DFT results

## Mo2 Nb1 Ta1 (space group No. 35), (010) slab, 9.2-Å-thick slab
HSE06 hybrid DFT results
remark: doubtful: it includes the strain energy of another functional's geometry
surface energy σ: 2.78 J m⁻²

## Co2 Pd1 (space group No. 189), (10-10) slab, 7.8-Å-thick slab
DFT (PBEsol) results
net spin moment: 1.34 Bohr magnetons per atom

## AgCu2 (space group Fd-3m), In substituting for Ag, 1 in 8
rMS-RPBEl results
remark: doubtful: it includes the strain energy of another functional's geometry
substitution energy: -0.28 eV

## Pt1 Ta8 (space group No. 139), (100) slab, 4.8-Å-thick slab
EAM (force field) results
surface energy σ: 2.44 J m⁻²

## C2 Nb1 Ta1 (space group No. 187), point defect N(i) (q = 0), 32-atom host supercell, chemical potentials taken from the elemental phases
r2SCAN meta-GGA results
remark: doubtful
defect formation energy: 1.71 eV

## Ba2 O4 Pb1 Sr1 (space group No. 65)
HSE06 hybrid DFT results
directional harmonic mean hole mass ⟨1/mh*⟩⁻¹: 0.806 mₑ
Voigt–Reuss–Hill shear modulus: 42.57 GPa
VRH Young's modulus: 109.2 GPa
νH: 0.283
longitudinal acoustic velocity (polycrystalline average): 4.547 km/s
vt (polycrystal): 2.501 km/s

## epsilon-InSe (space group P-6m2), Au substituting for Se (site 1 of 2), 1 in 16
MACE-MPA-0 (machine-learned potential) results
remark: doubtful: it includes the strain energy of another functional's geometry
substitution energy: 2.04 eV

## SrGa4O7 (space group C2/c), Ti substituting for Ga (site 1 of 2), 1 in 8
DFT-LDA results
remark: doubtful: the moment doesn't fit the electron count, so bands are partly filled on this k-mesh
calculated largest Eg near the Fermi energy: 3.101 eV
calculated energy separation between the highest filled and lowest empty states: 0.000 eV

## Ir1 Mo3 (space group No. 223)
r2SCAN+D3(BJ)-ATM results
DOS near EF (about ±0.4 eV): 1.000 states/eV per atom

## NbNi2Sn (space group Fm-3m), (110) surface, 13.0 Å film
DFT (PBEsol) results
surface energy σ: 1.50 J m⁻²

## Ge1 S1 Se1 (space group No. 14)
PET-MAD-S 1.6+D3(BJ) (machine-learned potential) results
mean atomic volume: 25.8 Å³ per atom

## S4 Se2 Sn3 (space group No. 146), two-dimensional crystal, 2 layers thick
r2SCAN+D3(BJ) results
remark: doubtful
ionization potential: 6.46 eV

## Ga1 O4 Rh1 (space group No. 109), (110) slab, 11.2-Å-thick slab
r2SCAN meta-GGA results
average nearest-neighbor distance ⟨dNN⟩: 1.895 Å
z_max − z_min of the slab's atomic positions: 10.94 Å
minimum interatomic distance: 1.824 Å

## Ca3 Ga4 Mg2 (space group No. 12)
r2SCAN meta-GGA results
bulk modulus K: 42 GPa

## C15 Laves phase TaV2, point defect Zr(Ta), 1 out of 8
revTPSS results
remark: doubtful: it includes the strain energy of another functional's geometry
substitution energy: 0.67 eV

## CuH3NCl (space group I213), neutral Cl vacancy, 48-atom cell
r2SCAN meta-GGA results
average nearest-neighbor outward relaxation at the defect site: -0.163 Å
largest host-atom relaxation distance: 0.248 Å